{"formula": "GaInCdGeN4", "sg": "I-4, #82", "xc": "r2SCAN meta-GGA", "shear modulus [GPa]": 77, "Young's modulus [GPa]": 200}
{"formula": "BeSiB2", "sg": "I41/amd, #141", "xc": "r2SCAN meta-GGA", "net moment [μB/atom]": 0.00}
{"formula": "Mo2WB3", "sg": "Cmcm, #63", "xc": "r2SCAN meta-GGA", "shear modulus [GPa]": 208, "Young's modulus [GPa]": 517}
{"formula": "IrTi15O32", "sg": "C2, #5", "xc": "r²SCAN+U", "energy of formation [eV/atom]": -3.12}
{"formula": "Sc6GeSe5", "sg": "C2/m, #12", "xc": "r2SCAN meta-GGA", "energy of formation [eV/atom]": -1.72}
{"formula": "Tc2Mg5N8", "sg": "Pm, #6", "case": "compare: mixture", "xc": "DFT-LDA", "volume in LDA [Å³ per atom]": 13.19, "formation energy in LDA [eV per atom]": -0.687}
{"formula": "BiCu6Ca6P5", "sg": "P-62m, #189", "xc": "r²SCANh", "computed band gap [eV]": 0.46}
{"formula": "Ti2SnN", "sg": "Pmmn", "xc": "r2SCAN meta-GGA", "energy of formation [eV/atom]": -1.07}
{"formula": "TaCu2LiSe4", "sg": "P-42m, #111", "case": "(001) surface plane", "xc": "r2SCAN meta-GGA", "ionization energy [eV]": 3.79}
{"formula": "BiBeSrH", "sg": "P3m1, #156", "xc": "r2SCAN meta-GGA", "volume [Å³/atom]": 20.2}
{"formula": "Nb3Te4", "sg": "P63/m, #176", "case": "(11-20) surface plane", "xc": "r2SCAN meta-GGA", "surface energy [J/m2]": 0.59}
{"formula": "Ti2ReBe", "sg": "Pmma", "xc": "DFT (PBEsol)", "density [g/cm³]": 8.74, "energy above competing phases [meV/atom]": 31, "states at Fermi level [per eV per atom]": 0.74}
{"formula": "SnZnLiSbO6", "sg": "Pnn2, #34", "xc": "r²SCAN+rVV10", "density-of-states mass of the electrons [mₑ]": 0.32, "density-of-states mass of the holes [mₑ]": 12.71, "electrons' least distance to the next band, among the states near their edge [eV]": 2.59, "electron mass in the lightest direction [mₑ]": 0.29, "electron mass in the heaviest direction [mₑ]": 0.39, "distance from the electrons' edge to the other spin's [eV]": 0.00}
{"formula": "Sn2InCuCo2Ta2Hf", "sg": "P3m1, #156", "xc": "r2SCAN meta-GGA", "energy of formation [eV/atom]": -0.21}
{"formula": "Ni2Cs3Se4", "sg": "P21/m, #11", "xc": "r2SCAN meta-GGA", "bulk modulus [GPa]": 20}
{"formula": "Al2TlKAs4S10", "sg": "P1, #1", "case": "Ge substituting for As (GeAs)", "xc": "the study of a defect (r²SCAN, against HSE06's band edges, with one trapped carrier's self-interaction removed)", "dopant's formation energy in mid-gap [eV]": 1.03}
{"formula": "ZrSb2", "sg": "I4/mcm", "case": "(112) surface", "xc": "DFT (PBEsol)", "surface energy [J/m2]": 1.10}
{"formula": "Ga5Be2P5Se2", "sg": "R3m, #160", "xc": "HSE06 hybrid DFT", "complexity factor of the holes in HSE06": 1.1, "hole mass in HSE06, in the lightest direction [mₑ]": 0.49, "hole mass in HSE06, in the heaviest direction [mₑ]": 46.69, "least vertical distance from the holes' band to the next, near its edge, in HSE06 [eV]": 0.06, "assured complexity factor of the holes in HSE06": 1.1, "assured density-of-states mass of the holes in HSE06 [mₑ]": 0.77}
{"formula": "TiLuSi", "sg": "P4/nmm, #129", "xc": "r2SCAN meta-GGA", "net moment [μB/atom]": 0.17}
{"formula": "In4GaAl3P8", "sg": "P1", "case": "Si on P's site", "xc": "the study of a defect (r²SCAN+rVV10, along one configuration coordinate)", "room-temperature width of the acceptor's emission band [eV]": 0.21, "defect's Huang-Rhys factor": 3.7}
{"formula": "AlTi5B8", "sg": "P63/mmc, #194", "xc": "r2SCAN meta-GGA", "density [g/cm³]": 4.29, "cohesive energy [eV/atom]": 6.48, "states at Fermi level [per eV per atom]": 0.226}
{"formula": "Rb3SeS4", "sg": "P-4c2, #116", "xc": "r²SCAN+rVV10", "density [g/cm³]": 2.74, "cohesive energy [eV/atom]": 2.92}
{"formula": "Mo3OS5", "sg": "Cm, #8", "xc": "r2SCAN meta-GGA", "shear modulus [GPa]": 28, "Young's modulus [GPa]": 69}
{"formula": "Co5Zr6As7", "sg": "P3m1, #156", "xc": "r2SCAN meta-GGA", "density [g/cm³]": 7.08, "cohesive energy [eV/atom]": 5.13, "states at Fermi level [per eV per atom]": 0.204}